DFT results

Y5Ge3 (P63/mcm), Co replacing Ge (Co(Ge)), doped with 8.33% cobalt
functional: DFT (LDA)
electronic density of states near the Fermi level (within about 0.4 eV): 0.743 states/eV per atom

rock-salt titanium carbide, Re replacing Ti (Re(Ti)), 1-in-16 replacement
functional: rev-vdW-DF2
electronic density of states near the Fermi level (within about 0.4 eV): 0.271 states/eV per atom